First-principles data

Crystal & Functional & Remark & Result \\
\hline
single sulfur atom on the (10-10) face of ruthenium & transition-state theory on r2SCAN+rVV10 with PBEsol's prefactor & this method missed its lab check on barriers; the program warned about an electronic state; the slab's magnetism may be an artefact & rate per path of hopping in the second easiest direction (25 °C) 0.32 s⁻¹; rate per path of hopping in the second easiest direction (100 °C) 140 s⁻¹; rate per path of hopping in the second easiest direction (250 °C) 140000 s⁻¹; rate per path of hopping in the second easiest direction (400 °C) 6.6e+06 s⁻¹ \\
Ge_1 on clean InAs(110) & transition-state theory on HSE06//r2SCAN+rVV10 with r2SCAN+rVV10's prefactor & the same calculation in r2SCAN+rVV10 missed its lab check on barriers & rate per path of hopping in the second easiest direction (25 °C) 0.011 s⁻¹; rate per path of hopping in the second easiest direction (100 °C) 10 s⁻¹; rate per path of hopping in the second easiest direction (250 °C) 25000 s⁻¹; rate per path of hopping in the second easiest direction (400 °C) 1.9e+06 s⁻¹ \\
F_1 on clean RuAl(110) & transition-state theory on r2SCAN+rVV10 with rev-vdW-DF2's prefactor & this method missed its lab check on barriers; the program warned about an electronic state; the slab's magnetism may be an artefact & rate per path of hopping in the second easiest direction (25 °C) 93 s⁻¹; rate per path of hopping in the second easiest direction (100 °C) 11000 s⁻¹; rate per path of hopping in the second easiest direction (250 °C) 2.6e+06 s⁻¹; rate per path of hopping in the second easiest direction (400 °C) 5.3e+07 s⁻¹ \\
a single Pd adatom on bare tetragonal W2N(001), of the β-Mo2N type & transition-state theory on rev-vdW-DF2 & the same calculation in r2SCAN+rVV10 missed its lab check on barriers; the surface is metastable, as it has a lower form & rate per path of hopping in the second easiest direction (25 °C) 2.8e-12 s⁻¹; rate per path of hopping in the second easiest direction (100 °C) 2.1e-07 s⁻¹; rate per path of hopping in the second easiest direction (250 °C) 0.076 s⁻¹; rate per path of hopping in the second easiest direction (400 °C) 91 s⁻¹ \\
single phosphorus atom on the (211) face of molybdenum & transition-state theory on r2SCAN+rVV10 & this method missed its lab check on barriers; the slab's magnetism may be an artefact & rate per path of hopping in the second easiest direction (25 °C) 6.2e-11 s⁻¹; rate per path of hopping in the second easiest direction (100 °C) 2.3e-06 s⁻¹; rate per path of hopping in the second easiest direction (250 °C) 0.38 s⁻¹; rate per path of hopping in the second easiest direction (400 °C) 290 s⁻¹ \\
a single Au adatom on bare α-quartz SiO2(0001), closed by siloxane bridges & transition-state theory on r2SCAN+rVV10 & this method missed its lab check on barriers; the prefactor is assumed, and may be tenfold off; only a scale, as the barrier is under 3 kT & rate per path of hopping in the second easiest direction (100 °C) 1.1e+12 s⁻¹ \\
single bismuth atom on the (211) face of tungsten & transition-state theory on r2SCAN+rVV10 with PBEsol's prefactor & this method missed its lab check on barriers; the program warned about an electronic state; the slab's magnetism may be an artefact & rate per path of hopping in the second easiest direction (25 °C) 4.5e-11 s⁻¹; rate per path of hopping in the second easiest direction (100 °C) 1.4e-06 s⁻¹; rate per path of hopping in the second easiest direction (250 °C) 0.20 s⁻¹; rate per path of hopping in the second easiest direction (400 °C) 140 s⁻¹ \\
single hydrogen atom on the (110) face of aluminum & transition-state theory on RPBE with r2SCAN+rVV10's prefactor & the same calculation in r2SCAN+rVV10 missed its lab check on barriers & rate per path of hopping in the second easiest direction (25 °C) 7.7e+06 s⁻¹; rate per path of hopping in the second easiest direction (100 °C) 1.3e+08 s⁻¹; rate per path of hopping in the second easiest direction (250 °C) 3.1e+09 s⁻¹; rate per path of hopping in the second easiest direction (400 °C) 1.8e+10 s⁻¹ \\
single Ag adatom on the uncovered wurtzite ZnO(10-10) surface & transition-state theory on r2SCAN+rVV10 & this method missed its lab check on barriers & rate per path of hopping in the second easiest direction (25 °C) 490000 s⁻¹; rate per path of hopping in the second easiest direction (100 °C) 9.8e+06 s⁻¹; rate per path of hopping in the second easiest direction (250 °C) 3e+08 s⁻¹; rate per path of hopping in the second easiest direction (400 °C) 2e+09 s⁻¹ \\
a single Mn adatom on Cu(110) under 1.5% of biaxial compression & transition-state theory on RPBE with r2SCAN+rVV10's prefactor & not checked against measurements & rate per path of hopping in the second easiest direction (25 °C) 0.00028 s⁻¹; rate per path of hopping in the second easiest direction (100 °C) 0.48 s⁻¹; rate per path of hopping in the second easiest direction (250 °C) 2400 s⁻¹; rate per path of hopping in the second easiest direction (400 °C) 270000 s⁻¹ \\
isolated Mg adatom on H-terminated Ge(100)-(2×1) (one H per dimer atom) & transition-state theory on HSE06//r2SCAN+rVV10 with r2SCAN+rVV10's prefactor & the same calculation in r2SCAN+rVV10 missed its lab check on barriers; the prefactor is assumed, and may be tenfold off & rate per path of hopping in the second easiest direction (25 °C) 4.2e+10 s⁻¹; rate per path of hopping in the second easiest direction (100 °C) 1e+11 s⁻¹ \\
single tantalum atom on the (110) face of rhodium & transition-state theory on RPBE with PBEsol's prefactor & the same calculation in r2SCAN+rVV10 missed its lab check on barriers; the adatom is metastable, as it's lower once it enters or rearranges the surface & rate per path of hopping in the second easiest direction (25 °C) 1.6e-21 s⁻¹; rate per path of hopping in the second easiest direction (100 °C) 6.5e-15 s⁻¹; rate per path of hopping in the second easiest direction (250 °C) 2.2e-07 s⁻¹; rate per path of hopping in the second easiest direction (400 °C) 0.0034 s⁻¹ \\
a single Cr adatom on bare NiSi(010), in the setting Pnma, whose b is the shortest axis & transition-state theory on RPBE with r2SCAN+rVV10's prefactor & the same calculation in r2SCAN+rVV10 missed its lab check on barriers; the adatom is metastable, as it's lower once it enters or rearranges the surface; the thin slab distorts; the surface is metastable, as it has a lower form & rate per path of hopping in the second easiest direction (25 °C) 1e-11 s⁻¹; rate per path of hopping in the second easiest direction (100 °C) 6.4e-07 s⁻¹; rate per path of hopping in the second easiest direction (250 °C) 0.19 s⁻¹; rate per path of hopping in the second easiest direction (400 °C) 210 s⁻¹ \\